DFT-r2SCAN predicts that the S 2p core level of Mg2CdS3 (#43) (reference: 2H-TaS2, in space group 194) has a binding energy from the valence band top of 160.11 eV, a binding energy shift of -0.70 eV, an initial state part of the shift of -1.74 eV and a screening part of the shift of 1.05 eV.
DFT-HSE06 gives the Sc 2p3/2 core level of Y7ScO12 (#15) a binding energy from the valence band top of 398.00 eV.
DFT-HSE06 predicts that the Cu 2p3/2 core level of Ca3CuRhO6 (C2/c) has a binding energy from the valence band top of 929.61 eV.
DFT-HSE06 gives the O 1s core level of TaV2O6 (#38) a binding energy from the valence band top of 528.33 eV.
DFT-r2SCAN predicts that the Sn 3d core level of Sr2SnO4 (distrontium stannate) (#138) (reference: white tin, in space group 141) has a binding energy from the valence band top of 484.09 eV, a binding energy shift of -0.81 eV, an initial state part of the shift of -2.65 eV and a screening part of the shift of 1.84 eV.
DFT-r2SCAN predicts that the Ba 3d core level of Ba5Y8Mn4O21 (#87) (reference: barium, in space group 229) has a binding energy from the valence band top of 780.35 eV, a binding energy shift of -0.15 eV, an initial state part of the shift of -1.80 eV and a screening part of the shift of 1.65 eV.
DFT-HSE06 predicts that the Sc 2p3/2 core level of bixbyite scandium sesquioxide has a binding energy from the valence band top of 397.65 eV.
DFT-HSE06 gives the Sb 3d5/2 core level of Sr2Zn2Sb3 (#12) a binding energy from the valence band top of 524.92 eV.
DFT-HSE06 predicts that the Ru 3d5/2 core level of Ba2InRuO6 (#164) has a binding energy from the valence band top of 280.58 eV.
DFT-HSE06 predicts that the O 1s core level of SrBi2O6 (#162) has a binding energy from the valence band top of 526.02 eV.
DFT-HSE06 predicts that the O 1s core level of perovskite YGaO3 has a binding energy from the valence band top of 526.32 eV.
DFT-r2SCAN gives the P 2p core level of GaAlP2 (#160) (reference: CoP, in space group 62) a binding energy from the valence band top of 127.58 eV, a binding energy shift of -1.92 eV, an initial state part of the shift of -2.56 eV and a screening part of the shift of 0.64 eV.
DFT-HSE06 predicts that the O 1s core level of Ba4Zr3TiO12 (#107) has a binding energy from the valence band top of 526.21 eV.
DFT-r2SCAN predicts that the Hf 4f core level of Hf2ZrN4 (#63) (reference: hafnium, in space group 194) has a binding energy from the valence band top of 14.34 eV, a binding energy shift of 0.14 eV, an initial state part of the shift of -1.05 eV and a screening part of the shift of 1.18 eV.
DFT-r2SCAN predicts that the O 1s core level of TiNb3O6 (#148) (reference: IrO2, in space group 136) has a binding energy from the valence band top of 530.31 eV, a binding energy shift of 0.31 eV, an initial state part of the shift of -0.57 eV and a screening part of the shift of 0.88 eV.
DFT-r2SCAN gives the Sr 3d core level of Sr2CoMoO6 (#12) (reference: strontium, in space group 225) a binding energy from the valence band top of 132.83 eV, a binding energy shift of -1.37 eV, an initial state part of the shift of -2.87 eV and a screening part of the shift of 1.50 eV.
DFT-r2SCAN gives the O 1s core level of Pb2O3 (dilead trioxide) (#14) (reference: IrO2, in space group 136) a binding energy from the valence band top of 528.02 eV, a binding energy shift of -1.98 eV, an initial state part of the shift of -2.47 eV and a screening part of the shift of 0.49 eV.
DFT-r2SCAN gives the Al 2p core level of CuAlTe2 (copper aluminium ditelluride) (#122) (reference: aluminium, in space group 225) a binding energy from the valence band top of 73.75 eV, a binding energy shift of 1.05 eV, an initial state part of the shift of 0.59 eV and a screening part of the shift of 0.46 eV.
DFT-HSE06 gives the Cu 2p3/2 core level of stannite-type Cu2CdSnTe4 a binding energy from the valence band top of 930.04 eV.
DFT-HSE06 gives the As 3d5/2 core level of chalcopyrite Ga2AsP a binding energy from the valence band top of 39.93 eV.
DFT-HSE06 predicts that the Nb 3d5/2 core level of α-niobium(IV) oxide has a binding energy from the valence band top of 203.60 eV.
DFT-r2SCAN predicts that the O 1s core level of B-diniobium pentoxide (reference: IrO2, in space group 136) has a binding energy from the valence band top of 527.79 eV, a binding energy shift of -2.21 eV, an initial state part of the shift of -3.32 eV and a screening part of the shift of 1.11 eV.
DFT-r2SCAN gives the S 2p core level of Ru2SeS3 (#4) (reference: 2H-TaS2, in space group 194) a binding energy from the valence band top of 162.09 eV, a binding energy shift of 1.28 eV, an initial state part of the shift of 1.27 eV and a screening part of the shift of 0.01 eV.
DFT-HSE06 predicts that the Bi 4f7/2 core level of α-bismuth orthotantalate has a binding energy from the valence band top of 155.24 eV.
DFT-HSE06 gives the S 2p3/2 core level of Ag2In2SeS3 (C2) a binding energy from the valence band top of 160.73 eV.
DFT-HSE06 gives the S 2p3/2 core level of wurtzite ZnS (P63mc) a binding energy from the valence band top of 160.32 eV.
DFT-HSE06 predicts that the O 1s core level of KSbO3-type potassium bismuthate has a binding energy from the valence band top of 525.95 eV.
DFT-HSE06 gives the O 1s core level of LaNb7O19 (#150) a binding energy from the valence band top of 526.62 eV.
DFT-HSE06 gives the Ba 3d5/2 core level of scottyite (BaCu2Si2O7) a binding energy from the valence band top of 773.88 eV.
DFT-HSE06 gives the In 3d5/2 core level of InVO4 (Cmcm) a binding energy from the valence band top of 439.18 eV.
DFT-HSE06 predicts that the Ag 3d5/2 core level of Ag3SbBr2F6 (#12) has a binding energy from the valence band top of 364.85 eV.
DFT-HSE06 gives the Fe 2p3/2 core level of BaFe2S3 (#6) a binding energy from the valence band top of 705.26 eV.